Relaxed structures from a DFT study of W on Si's site at the Si core of the basal 90° Shockley partial in SiC (P63mc)

They can include metastable forms and reference structures, such as a clean host or a free molecule. Learned potentials proposed many of the starting structures, and made any amorphous part.

The defect in the dipole's cell (C448Si447W, charge +2), relaxed in r2SCAN:
896
Lattice="19.5304 -20.1947 -1.4829 17.7455 20.1947 1.5496 0 0 12.3107" pbc="T T T"
C 7.012 -2.979 -0.084
Si 5.335 -2.253 -0.104
C 19.105 -17.969 -0.036
Si 20.905 -17.345 -0.036
C 20.984 -15.45 -0.012
C 15.689 -15.425 -0.015
Si 17.465 -14.8 -0.009
Si 22.777 -14.828 -0.004
C 17.499 -12.908 0.013
C 22.815 -12.92 0.022
Si 15.736 -12.276 0.014
Si 21.041 -12.288 0.021
Si 26.389 -12.319 0.046
C 10.428 -10.417 0.024
C 15.735 -10.397 0.033
C 21.052 -10.39 0.04
Si 13.961 -9.779 0.034
Si 19.27 -9.762 0.041
C 8.647 -7.952 0.006
Si 10.419 -7.356 0.038
C 31.82 -5.32 0.03
Si 6.935 -4.852 -0.033
Si 28.19 -4.585 0.041
C 33.747 -2.813 -0.006
C 28.178 -2.602 0
Si 31.991 -2.149 -0.015
C 26.399 -10.395 0.053
Si 24.619 -9.754 0.051
C 13.94 -7.901 0.052
C 19.249 -7.863 0.061
C 24.616 -7.829 0.066
C 29.977 -7.827 0.054
Si 15.693 -7.259 0.061
Si 21.017 -7.234 0.069
Si 26.4 -7.192 0.07
C 10.411 -5.508 0.062
C 15.642 -5.376 0.087
C 20.965 -5.338 0.089
C 26.387 -5.255 0.084
Si 12.136 -4.819 0.086
Si 17.385 -4.728 0.093
Si 22.726 -4.697 0.103
C 12.082 -2.934 0.134
C 17.272 -2.835 0.118
C 22.604 -2.799 0.137
Si 15.473 -2.218 0.127
Si 20.767 -2.183 0.126
C 20.57 -0.302 0.141
Si 18.756 0.328 0.131
Si 10.319 -2.407 0.157
Si 26.252 -2.058 0.184
C 15.251 -0.333 0.154
Si 13.421 0.279 0.2
Si 24.036 0.38 0.205
C 25.835 -0.219 0.309
C 9.896 -0.574 0.453
C 8.309 -0.558 1.101
C 29.629 -0.197 1.308
C 4.439 -2.875 1.447
Si 7.89 -2.391 1.442
Si 2.718 -2.213 1.449
C 2.933 -0.318 1.41
Si 4.762 0.293 1.363
Si 31.425 0.39 1.428
C 4.939 2.184 1.429
Si 6.779 2.767 1.438
Si 18.25 -17.331 1.505
C 23.657 -15.47 1.531
C 18.329 -15.441 1.526
Si 14.835 -14.775 1.527
Si 20.112 -14.812 1.531
C 14.856 -12.894 1.549
Si 7.766 -7.349 1.538
C 7.779 -5.495 1.521
C 31.006 -2.761 1.529
Si 34.682 -2.185 1.526
Si 29.227 -2.051 1.508
C 34.884 -0.291 1.488
Si 36.691 0.335 1.499
C 31.588 2.275 1.498
Si 33.366 2.884 1.511
Si 28.168 3.026 1.528
C 6.82 4.677 1.494
C 28.178 4.868 1.541
Si 29.95 5.454 1.539
Si 10.433 10.432 1.545
C 15.802 12.309 1.53
C 21.1 12.283 1.534
Si 17.588 12.931 1.527
Si 22.872 12.888 1.535
Si 12.25 12.969 1.53
C 17.648 14.824 1.505
C 22.909 14.764 1.511
Si 14.111 15.483 1.504
Si 19.44 15.452 1.5
C 19.558 17.349 1.468
Si 17.818 17.996 1.469
C 20.151 -12.912 1.555
C 25.488 -12.944 1.577
Si 13.091 -12.27 1.551
Si 18.383 -12.283 1.556
Si 23.712 -12.298 1.567
C 13.087 -10.406 1.568
C 18.388 -10.394 1.576
C 23.725 -10.388 1.584
Si 11.312 -9.806 1.566
Si 16.611 -9.765 1.577
Si 21.941 -9.757 1.584
Si 27.293 -9.753 1.595
C 11.301 -7.946 1.577
C 16.586 -7.876 1.597
C 21.927 -7.849 1.603
C 27.298 -7.818 1.603
Si 13.051 -7.298 1.593
Si 18.347 -7.244 1.604
Si 23.703 -7.215 1.609
Si 29.084 -7.177 1.591
C 13.017 -5.425 1.62
C 18.292 -5.355 1.627
C 23.664 -5.308 1.629
C 29.096 -5.236 1.578
Si 9.541 -4.917 1.602
Si 14.748 -4.753 1.63
Si 20.045 -4.715 1.634
Si 25.442 -4.653 1.637
Si 30.935 -4.664 1.564
C 10.508 2.085 1.649
C 21.245 2.231 1.647
C 26.43 2.389 1.639
Si 12.3 2.769 1.648
Si 17.693 2.841 1.642
Si 22.979 2.883 1.648
C 12.235 4.673 1.605
C 17.612 4.727 1.612
C 22.919 4.761 1.611
Si 8.626 5.285 1.562
Si 14.018 5.331 1.604
Si 19.374 5.369 1.608
Si 24.66 5.434 1.597
C 8.636 7.22 1.556
C 13.991 7.24 1.579
C 19.338 7.259 1.584
C 24.642 7.3 1.577
C 29.953 7.319 1.559
Si 12.204 7.862 1.57
Si 17.557 7.881 1.579
Si 22.867 7.897 1.58
Si 28.18 7.923 1.563
C 12.208 9.778 1.551
C 17.551 9.771 1.557
C 22.856 9.766 1.563
Si 15.778 10.407 1.551
Si 21.089 10.398 1.556
Si 26.396 10.381 1.566
C 9.557 -3.087 1.667
C 14.648 -2.86 1.663
C 19.926 -2.821 1.66
C 25.347 -2.749 1.675
Si 12.863 -2.26 1.683
Si 18.113 -2.2 1.658
Si 23.474 -2.151 1.676
C 17.915 -0.316 1.671
C 23.214 -0.278 1.722
Si 16.097 0.311 1.684
Si 21.407 0.344 1.685
C 15.934 2.203 1.651
C 12.574 -0.377 1.765
Si 10.701 0.185 1.893
Si 26.629 0.553 1.897
Si 7.493 0.206 2.747
Si 28.841 0.553 2.809
C 5.621 -0.359 2.874
C 19.105 -17.969 3.041
Si 20.905 -17.345 3.041
Si 6.935 -4.852 3.045
C 7.012 -2.979 2.994
Si 5.335 -2.253 2.974
C 32.242 -0.263 2.978
Si 2.078 0.322 2.957
Si 34.046 0.351 3.022
C 7.685 2.105 2.967
C 2.243 2.214 2.981
C 34.207 2.24 3.047
C 29.009 2.395 3.043
Si 4.058 2.826 2.975
Si 30.772 2.947 3.045
Si 5.931 5.331 3.034
C 14.981 14.84 3.046
C 20.291 14.807 3.044
Si 22.073 15.423 3.041
Si 16.786 15.465 3.04
C 16.902 17.363 3.014
C 20.984 -15.45 3.066
C 15.689 -15.425 3.063
Si 17.465 -14.8 3.068
Si 22.777 -14.828 3.073
C 17.499 -12.908 3.091
C 22.815 -12.92 3.1
Si 15.736 -12.276 3.092
Si 21.041 -12.288 3.098
Si 26.389 -12.318 3.124
C 10.428 -10.417 3.102
C 15.735 -10.397 3.111
C 21.052 -10.39 3.118
C 26.399 -10.395 3.13
Si 13.961 -9.779 3.111
Si 19.27 -9.761 3.119
Si 24.619 -9.752 3.127
C 8.647 -7.952 3.083
C 13.94 -7.901 3.13
C 19.249 -7.863 3.139
C 24.616 -7.829 3.143
C 29.975 -7.825 3.13
Si 10.419 -7.356 3.116
Si 15.693 -7.259 3.139
Si 21.018 -7.233 3.145
Si 26.399 -7.185 3.145
C 10.411 -5.508 3.14
C 31.816 -5.318 3.105
Si 28.184 -4.581 3.115
C 33.742 -2.812 3.069
C 28.172 -2.601 3.079
Si 31.981 -2.15 3.054
Si 9.543 2.691 3.14
C 9.527 4.627 3.119
C 14.933 4.711 3.149
C 25.544 4.831 3.136
C 30.812 4.816 3.072
Si 11.319 5.295 3.134
Si 16.705 5.355 3.145
Si 22.026 5.386 3.146
Si 27.3 5.47 3.091
C 11.31 7.22 3.111
C 16.67 7.253 3.121
C 21.995 7.268 3.122
C 27.294 7.326 3.1
Si 9.531 7.862 3.095
Si 14.884 7.872 3.115
Si 20.218 7.886 3.119
Si 25.519 7.915 3.113
C 9.537 9.789 3.084
C 14.883 9.772 3.093
C 20.208 9.768 3.098
C 25.51 9.772 3.106
Si 13.108 10.414 3.087
Si 18.439 10.404 3.092
Si 23.737 10.388 3.099
C 13.129 12.327 3.071
C 18.459 12.299 3.07
C 23.739 12.259 3.079
Si 14.925 12.942 3.066
Si 20.236 12.919 3.068
C 15.642 -5.376 3.164
C 20.966 -5.338 3.167
C 26.385 -5.256 3.159
Si 12.136 -4.819 3.163
Si 17.385 -4.728 3.17
Si 22.73 -4.695 3.174
C 12.082 -2.934 3.211
C 17.271 -2.835 3.194
C 22.617 -2.799 3.206
Si 10.318 -2.408 3.234
Si 15.473 -2.218 3.204
Si 20.781 -2.184 3.199
Si 26.235 -2.071 3.212
C 15.251 -0.334 3.231
C 20.571 -0.303 3.217
Si 18.759 0.326 3.208
C 13.242 2.171 3.2
C 18.601 2.216 3.184
C 23.864 2.26 3.191
Si 15.013 2.819 3.185
Si 20.348 2.856 3.18
Si 25.565 2.977 3.176
C 20.273 4.739 3.151
Si 13.421 0.279 3.277
Si 24.04 0.376 3.274
C 25.838 -0.222 3.38
C 9.895 -0.574 3.53
C 8.309 -0.558 4.178
C 29.624 -0.194 4.381
Si 4.762 0.293 4.441
C 4.439 -2.875 4.525
Si 7.89 -2.391 4.52
Si 2.718 -2.213 4.527
C 2.933 -0.318 4.487
Si 31.422 0.39 4.502
C 4.939 2.184 4.506
Si 6.779 2.767 4.515
C 19.559 17.349 4.546
Si 17.819 17.996 4.546
C 18.01 19.892 4.52
Si 18.25 -17.331 4.583
C 23.657 -15.47 4.608
C 18.329 -15.44 4.604
Si 14.835 -14.775 4.605
Si 20.112 -14.812 4.609
C 14.856 -12.895 4.627
C 20.151 -12.912 4.633
Si 13.091 -12.271 4.629
Si 18.383 -12.283 4.633
Si 23.712 -12.298 4.645
C 13.087 -10.407 4.646
Si 11.312 -9.806 4.644
Si 7.766 -7.349 4.616
C 7.779 -5.495 4.599
Si 30.934 -4.663 4.639
C 31.006 -2.76 4.606
Si 34.682 -2.185 4.599
Si 29.227 -2.049 4.568
C 34.884 -0.291 4.565
Si 36.691 0.335 4.576
C 31.588 2.275 4.575
Si 33.366 2.884 4.588
Si 28.168 3.026 4.603
C 6.82 4.677 4.572
C 28.178 4.868 4.619
Si 8.626 5.285 4.639
Si 29.95 5.454 4.616
C 8.636 7.22 4.633
C 29.953 7.319 4.637
Si 12.204 7.862 4.648
Si 28.179 7.923 4.64
C 12.207 9.778 4.629
C 17.551 9.771 4.635
C 22.856 9.766 4.64
Si 10.432 10.434 4.622
Si 15.778 10.406 4.629
Si 21.089 10.398 4.634
Si 26.396 10.381 4.644
C 15.802 12.309 4.607
C 21.1 12.283 4.611
Si 17.588 12.931 4.605
Si 22.872 12.888 4.613
Si 12.248 12.971 4.606
C 17.648 14.824 4.582
C 22.909 14.764 4.588
Si 14.108 15.483 4.58
Si 19.44 15.452 4.577
C 25.488 -12.944 4.655
C 18.388 -10.394 4.653
C 23.725 -10.388 4.662
Si 16.611 -9.765 4.654
Si 21.941 -9.757 4.661
Si 27.293 -9.753 4.672
C 11.301 -7.946 4.655
C 16.587 -7.876 4.675
C 21.927 -7.849 4.681
C 27.298 -7.817 4.679
Si 13.051 -7.298 4.671
Si 18.348 -7.244 4.681
Si 23.703 -7.215 4.684
Si 29.085 -7.177 4.667
C 13.017 -5.425 4.698
C 18.292 -5.355 4.704
C 23.664 -5.308 4.707
C 29.096 -5.236 4.655
Si 9.541 -4.917 4.68
Si 14.748 -4.752 4.708
Si 20.045 -4.715 4.709
Si 25.442 -4.653 4.703
C 9.557 -3.087 4.745
C 14.648 -2.86 4.74
C 19.926 -2.821 4.732
C 25.35 -2.749 4.745
Si 18.112 -2.2 4.733
Si 23.476 -2.151 4.744
C 17.914 -0.316 4.747
C 10.508 2.085 4.726
C 15.934 2.203 4.729
C 21.244 2.231 4.724
C 26.429 2.39 4.717
Si 12.3 2.769 4.726
Si 17.693 2.841 4.718
Si 22.978 2.883 4.721
C 12.235 4.673 4.683
C 17.612 4.727 4.689
C 22.919 4.761 4.689
Si 14.018 5.332 4.682
Si 19.374 5.369 4.685
Si 24.66 5.435 4.673
C 13.991 7.24 4.657
C 19.338 7.259 4.661
C 24.642 7.3 4.656
Si 17.557 7.881 4.656
Si 22.867 7.898 4.657
Si 12.863 -2.26 4.76
C 12.574 -0.377 4.843
C 23.213 -0.278 4.797
Si 16.097 0.311 4.761
Si 21.405 0.344 4.758
Si 10.701 0.185 4.97
Si 26.625 0.552 4.954
Si 7.493 0.206 5.825
Si 28.84 0.553 5.881
C 5.621 -0.359 5.952
Si 2.078 0.322 6.035
C 7.685 2.105 6.045
C 19.105 -17.969 6.119
Si 20.905 -17.345 6.119
C 15.689 -15.425 6.14
C 20.984 -15.45 6.144
Si 17.465 -14.8 6.146
Si 6.935 -4.852 6.123
C 7.012 -2.979 6.071
C 33.747 -2.813 6.144
Si 5.335 -2.253 6.051
Si 31.991 -2.149 6.122
C 32.241 -0.262 6.054
Si 34.046 0.352 6.098
C 2.243 2.214 6.058
C 34.208 2.24 6.125
C 29.009 2.393 6.12
Si 4.058 2.826 6.053
Si 30.772 2.947 6.121
C 30.811 4.815 6.15
Si 5.931 5.331 6.112
C 13.129 12.327 6.147
C 18.459 12.299 6.147
Si 14.925 12.942 6.142
Si 20.236 12.919 6.146
C 14.981 14.84 6.121
C 20.291 14.807 6.122
Si 22.073 15.423 6.118
Si 16.786 15.465 6.117
C 16.902 17.363 6.09
Si 22.777 -14.828 6.151
C 17.499 -12.908 6.168
C 22.815 -12.92 6.178
Si 15.736 -12.276 6.169
Si 21.041 -12.288 6.176
Si 26.389 -12.319 6.201
C 10.428 -10.417 6.18
C 15.735 -10.397 6.189
C 21.052 -10.39 6.196
C 26.399 -10.395 6.207
Si 13.961 -9.779 6.189
Si 19.27 -9.761 6.196
Si 24.619 -9.754 6.204
C 8.647 -7.952 6.161
C 13.94 -7.901 6.208
C 19.249 -7.863 6.217
C 24.616 -7.829 6.221
C 29.977 -7.827 6.205
Si 10.419 -7.356 6.193
Si 15.693 -7.259 6.217
Si 21.017 -7.234 6.221
Si 26.4 -7.193 6.22
C 10.411 -5.508 6.218
C 15.642 -5.376 6.242
C 20.965 -5.338 6.244
C 26.386 -5.253 6.234
C 31.82 -5.32 6.179
Si 12.136 -4.819 6.241
Si 17.385 -4.728 6.247
Si 22.726 -4.696 6.245
Si 28.191 -4.584 6.189
C 28.18 -2.603 6.16
Si 26.256 -2.059 6.24
Si 9.543 2.691 6.217
Si 25.562 2.976 6.249
C 9.527 4.627 6.196
C 14.933 4.711 6.227
C 20.272 4.74 6.229
C 25.544 4.83 6.215
Si 11.319 5.295 6.211
Si 16.705 5.355 6.223
Si 22.024 5.388 6.221
Si 27.299 5.469 6.168
C 11.31 7.22 6.189
C 16.67 7.253 6.199
C 21.994 7.269 6.199
C 27.294 7.325 6.178
Si 9.531 7.862 6.173
Si 14.884 7.872 6.193
Si 20.217 7.887 6.196
Si 25.519 7.915 6.19
C 9.537 9.789 6.161
C 14.883 9.772 6.171
C 20.207 9.768 6.176
C 25.51 9.772 6.184
Si 13.108 10.414 6.164
Si 18.439 10.404 6.17
Si 23.737 10.388 6.176
C 23.739 12.259 6.157
C 12.082 -2.934 6.289
C 17.272 -2.835 6.271
C 22.606 -2.798 6.275
Si 10.319 -2.407 6.312
Si 15.473 -2.218 6.281
Si 20.767 -2.182 6.272
C 15.251 -0.333 6.309
C 20.566 -0.301 6.292
Si 18.754 0.328 6.284
Si 24.032 0.379 6.341
C 13.242 2.171 6.278
C 18.599 2.217 6.261
C 23.862 2.261 6.269
Si 15.013 2.819 6.262
Si 20.346 2.858 6.255
Si 13.421 0.279 6.355
C 25.833 -0.225 6.451
C 9.896 -0.573 6.608
C 8.309 -0.558 7.256
C 29.626 -0.192 7.461
Si 4.762 0.293 7.519
C 4.439 -2.875 7.602
Si 7.89 -2.391 7.597
Si 2.717 -2.213 7.605
Si 29.274 -2.046 7.624
C 2.933 -0.318 7.565
C 34.884 -0.291 7.642
Si 31.428 0.393 7.58
C 4.939 2.184 7.584
Si 6.779 2.767 7.593
C 6.82 4.677 7.649
C 19.558 17.349 7.623
Si 17.818 17.996 7.623
C 18.01 19.892 7.597
Si 18.251 -17.331 7.66
C 23.657 -15.47 7.686
C 18.329 -15.44 7.681
Si 14.835 -14.775 7.683
Si 20.112 -14.812 7.686
C 14.855 -12.895 7.705
C 20.151 -12.912 7.71
C 25.488 -12.944 7.733
Si 13.091 -12.271 7.706
Si 18.383 -12.283 7.711
Si 23.712 -12.298 7.723
C 13.087 -10.407 7.723
C 18.388 -10.394 7.731
C 23.725 -10.387 7.739
Si 11.312 -9.806 7.721
Si 16.611 -9.765 7.732
Si 21.94 -9.759 7.739
Si 27.294 -9.756 7.749
C 11.301 -7.946 7.733
Si 7.766 -7.349 7.694
Si 13.051 -7.298 7.748
Si 29.09 -7.187 7.743
C 7.779 -5.495 7.676
C 29.105 -5.242 7.726
Si 30.946 -4.668 7.715
C 31.026 -2.765 7.676
Si 34.682 -2.184 7.678
Si 36.691 0.334 7.654
C 31.589 2.275 7.653
Si 33.367 2.885 7.666
Si 28.17 3.024 7.68
C 28.175 4.865 7.697
Si 8.626 5.285 7.717
Si 29.949 5.452 7.693
C 8.636 7.22 7.711
C 13.991 7.24 7.735
C 19.338 7.259 7.739
C 24.642 7.3 7.733
C 29.952 7.318 7.714
Si 12.204 7.862 7.725
Si 17.557 7.881 7.734
Si 22.867 7.898 7.735
Si 28.179 7.923 7.718
C 12.208 9.778 7.706
C 17.551 9.771 7.712
C 22.856 9.766 7.718
Si 10.433 10.432 7.698
Si 15.778 10.407 7.706
Si 21.088 10.399 7.711
Si 26.396 10.382 7.721
C 15.802 12.309 7.685
C 21.1 12.284 7.689
Si 17.588 12.931 7.682
Si 22.872 12.888 7.69
Si 12.25 12.969 7.682
C 17.648 14.824 7.66
C 22.909 14.764 7.666
Si 14.111 15.483 7.656
Si 19.44 15.452 7.655
C 16.586 -7.875 7.752
C 21.927 -7.849 7.758
C 27.299 -7.818 7.757
Si 18.347 -7.244 7.759
Si 23.703 -7.223 7.761
C 13.017 -5.425 7.776
C 18.291 -5.355 7.782
C 23.66 -5.307 7.784
Si 9.541 -4.917 7.758
Si 14.748 -4.752 7.785
Si 20.044 -4.715 7.787
Si 25.438 -4.701 7.772
C 9.557 -3.087 7.822
C 14.648 -2.86 7.818
C 19.924 -2.82 7.81
C 25.303 -2.749 7.79
Si 12.863 -2.26 7.838
Si 18.11 -2.199 7.811
Si 23.404 -2.135 7.82
C 17.913 -0.315 7.826
Si 16.096 0.311 7.839
Si 21.388 0.352 7.833
C 10.508 2.085 7.804
C 15.934 2.203 7.806
C 21.241 2.235 7.801
C 26.424 2.383 7.796
Si 12.3 2.769 7.803
Si 17.692 2.841 7.796
Si 22.973 2.89 7.794
C 12.235 4.673 7.76
C 17.612 4.728 7.767
C 22.917 4.764 7.765
Si 14.018 5.331 7.759
Si 19.373 5.37 7.762
Si 24.659 5.436 7.751
C 12.574 -0.377 7.92
C 23.201 -0.269 7.871
Si 10.701 0.185 8.048
Si 26.638 0.548 8.005
Si 7.493 0.206 8.902
C 5.621 -0.359 9.03
Si 28.848 0.553 8.966
C 7.012 -2.979 9.149
Si 5.335 -2.253 9.129
C 32.243 -0.263 9.132
Si 2.078 0.322 9.113
C 7.685 2.105 9.123
C 2.243 2.214 9.136
Si 4.058 2.826 9.131
C 19.105 -17.969 9.197
Si 20.905 -17.345 9.197
C 15.689 -15.425 9.218
C 20.984 -15.45 9.221
Si 17.465 -14.8 9.224
Si 22.777 -14.828 9.229
C 17.499 -12.908 9.246
Si 15.736 -12.276 9.247
C 8.647 -7.952 9.239
Si 6.935 -4.852 9.2
C 33.747 -2.813 9.224
C 28.276 -2.63 9.231
Si 31.992 -2.149 9.208
Si 34.048 0.352 9.176
C 34.208 2.24 9.202
C 29.009 2.391 9.197
Si 30.775 2.946 9.199
C 30.811 4.814 9.227
Si 5.931 5.33 9.189
Si 27.299 5.469 9.246
C 9.538 9.789 9.239
C 14.883 9.772 9.249
Si 13.108 10.413 9.242
Si 18.438 10.404 9.248
C 13.129 12.328 9.224
C 18.459 12.3 9.225
C 23.739 12.259 9.234
Si 14.926 12.942 9.22
Si 20.236 12.919 9.223
C 14.981 14.84 9.199
C 20.291 14.807 9.199
Si 22.073 15.423 9.196
Si 16.786 15.465 9.195
C 16.902 17.363 9.168
C 22.815 -12.92 9.256
Si 21.041 -12.288 9.254
Si 26.389 -12.32 9.279
C 10.428 -10.417 9.257
C 15.735 -10.397 9.266
C 21.052 -10.389 9.273
C 26.4 -10.396 9.285
Si 13.961 -9.779 9.266
Si 19.27 -9.762 9.274
Si 24.619 -9.755 9.283
C 13.94 -7.901 9.285
C 19.249 -7.863 9.294
C 24.617 -7.827 9.299
C 29.977 -7.827 9.285
Si 10.419 -7.356 9.271
Si 15.693 -7.259 9.294
Si 21.016 -7.235 9.3
Si 26.404 -7.2 9.3
C 10.411 -5.508 9.295
C 15.642 -5.376 9.32
C 20.964 -5.339 9.322
C 31.82 -5.318 9.26
C 26.392 -5.24 9.313
Si 12.136 -4.819 9.318
Si 17.385 -4.728 9.325
Si 22.723 -4.698 9.33
Si 28.223 -4.622 9.271
C 17.272 -2.835 9.35
C 18.599 2.218 9.34
C 23.855 2.272 9.345
Si 9.543 2.691 9.295
Si 15.013 2.819 9.34
Si 20.345 2.86 9.336
Si 25.563 2.978 9.331
C 9.527 4.627 9.274
C 14.933 4.711 9.305
C 20.272 4.741 9.307
C 25.543 4.829 9.291
Si 11.319 5.295 9.289
Si 16.705 5.355 9.301
Si 22.024 5.388 9.301
C 11.31 7.22 9.266
C 16.67 7.253 9.276
C 21.994 7.269 9.277
C 27.293 7.324 9.255
Si 9.531 7.861 9.25
Si 14.884 7.872 9.27
Si 20.217 7.887 9.274
Si 25.518 7.916 9.268
C 20.207 9.768 9.254
C 25.51 9.773 9.261
Si 23.737 10.388 9.254
C 12.082 -2.934 9.367
C 22.601 -2.799 9.361
Si 10.319 -2.407 9.39
Si 15.473 -2.218 9.359
Si 20.758 -2.182 9.355
W 26.274 -2.118 9.369
C 15.25 -0.333 9.387
C 20.566 -0.3 9.373
Si 13.421 0.279 9.433
Si 18.752 0.329 9.364
Si 23.982 0.407 9.419
C 13.242 2.171 9.355
C 25.803 -0.222 9.541
C 9.896 -0.573 9.686
C 8.309 -0.558 10.334
C 29.629 -0.196 10.538
C 2.933 -0.317 10.643
Si 4.762 0.293 10.596
Si 18.25 -17.331 10.738
C 4.439 -2.875 10.68
Si 7.89 -2.391 10.675
Si 2.717 -2.213 10.682
C 34.884 -0.291 10.721
Si 36.691 0.334 10.732
Si 31.43 0.391 10.658
C 4.939 2.184 10.661
C 31.588 2.275 10.731
Si 6.779 2.767 10.671
Si 33.368 2.885 10.744
C 6.82 4.677 10.727
C 17.648 14.824 10.738
C 22.909 14.764 10.744
Si 14.112 15.483 10.735
Si 19.44 15.452 10.733
C 19.558 17.349 10.701
Si 17.818 17.996 10.702
C 18.01 19.892 10.675
C 23.657 -15.47 10.764
C 18.329 -15.44 10.759
Si 14.835 -14.775 10.761
Si 20.112 -14.812 10.764
C 14.856 -12.895 10.782
C 20.151 -12.912 10.788
C 25.488 -12.944 10.81
Si 13.091 -12.271 10.784
Si 18.383 -12.283 10.789
Si 23.712 -12.298 10.8
C 13.087 -10.407 10.801
C 18.388 -10.394 10.809
C 23.725 -10.387 10.817
Si 11.312 -9.806 10.799
Si 16.611 -9.765 10.81
Si 21.94 -9.759 10.817
Si 27.293 -9.756 10.828
C 11.301 -7.946 10.81
C 16.586 -7.875 10.83
C 21.927 -7.849 10.836
C 27.299 -7.818 10.836
Si 7.766 -7.349 10.771
Si 13.051 -7.298 10.826
Si 18.347 -7.245 10.837
Si 23.702 -7.222 10.843
Si 29.09 -7.187 10.826
C 7.779 -5.495 10.754
C 29.105 -5.243 10.817
Si 9.541 -4.917 10.835
Si 30.946 -4.668 10.8
C 31.027 -2.765 10.769
Si 34.682 -2.185 10.758
Si 29.273 -2.048 10.756
Si 28.172 3.024 10.757
C 12.235 4.673 10.838
C 17.612 4.728 10.845
C 22.918 4.764 10.845
C 28.176 4.865 10.774
Si 8.627 5.285 10.794
Si 14.018 5.331 10.837
Si 19.373 5.37 10.841
Si 24.66 5.436 10.83
Si 29.949 5.452 10.772
C 8.636 7.22 10.788
C 13.991 7.24 10.812
C 19.338 7.259 10.817
C 24.642 7.3 10.811
C 29.952 7.318 10.792
Si 12.204 7.861 10.803
Si 17.557 7.881 10.812
Si 22.867 7.898 10.813
Si 28.179 7.923 10.796
C 12.208 9.777 10.784
C 17.551 9.771 10.79
C 22.856 9.766 10.796
Si 10.433 10.431 10.777
Si 15.778 10.407 10.784
Si 21.088 10.399 10.789
Si 26.396 10.382 10.799
C 15.802 12.309 10.763
C 21.1 12.284 10.767
Si 17.588 12.931 10.76
Si 22.872 12.888 10.768
Si 12.25 12.969 10.761
C 13.017 -5.425 10.853
C 18.291 -5.355 10.86
C 23.659 -5.308 10.861
Si 14.748 -4.752 10.863
Si 20.044 -4.715 10.867
Si 25.437 -4.699 10.878
C 9.557 -3.087 10.9
C 14.648 -2.86 10.896
C 19.924 -2.82 10.893
Si 12.863 -2.26 10.915
Si 18.11 -2.2 10.891
Si 23.408 -2.139 10.914
C 17.913 -0.315 10.905
Si 16.096 0.311 10.917
Si 21.392 0.352 10.917
C 10.508 2.085 10.882
C 15.934 2.203 10.884
C 21.242 2.234 10.88
C 26.427 2.382 10.868
Si 12.3 2.769 10.881
Si 17.692 2.841 10.875
Si 22.974 2.89 10.885
C 25.302 -2.76 10.951
C 12.574 -0.377 10.998
C 23.213 -0.272 10.955
Si 10.701 0.185 11.126
Si 26.647 0.561 11.164
Si 7.493 0.206 11.98
C 5.621 -0.359 12.107
Si 28.862 0.551 12.05
C 32.243 -0.263 12.212
Si 2.078 0.322 12.19
C 7.685 2.105 12.201
C 2.243 2.214 12.214
Si 4.058 2.826 12.208
C 16.902 17.363 12.247
Si 34.047 0.352 12.255
C 34.208 2.24 12.28
C 29.008 2.392 12.275
Si 30.774 2.947 12.278
C 30.811 4.815 12.305
Si 5.931 5.33 12.267
Si 27.3 5.469 12.325
C 11.31 7.22 12.344
C 27.294 7.325 12.333
Si 9.531 7.861 12.328
Si 14.884 7.872 12.348
Si 25.519 7.915 12.346
C 9.538 9.789 12.317
C 14.883 9.772 12.326
C 20.207 9.768 12.332
C 25.51 9.772 12.339
Si 13.108 10.413 12.32
Si 18.439 10.404 12.325
Si 23.737 10.388 12.332
C 13.129 12.328 12.303
C 18.459 12.3 12.303
C 23.739 12.259 12.312
Si 14.926 12.942 12.299
Si 20.236 12.919 12.301
C 14.981 14.84 12.278
C 20.291 14.807 12.277
Si 22.073 15.423 12.274
Si 16.786 15.465 12.273
C 13.242 2.171 12.433
C 18.6 2.217 12.418
C 23.863 2.261 12.424
Si 9.543 2.691 12.373
Si 15.013 2.819 12.418
Si 20.346 2.858 12.416
Si 25.563 2.976 12.413
C 9.527 4.627 12.352
C 14.933 4.711 12.383
C 20.272 4.74 12.385
C 25.545 4.829 12.367
Si 11.319 5.295 12.367
Si 16.705 5.355 12.379
Si 22.025 5.387 12.38
C 16.67 7.253 12.354
C 21.994 7.269 12.355
Si 20.217 7.887 12.352
C 18.01 19.892 13.753
